formula, space group, functional, calculated VBM–CBM gap [eV]
Cd2Li2NP, R3m, PBE, 0.00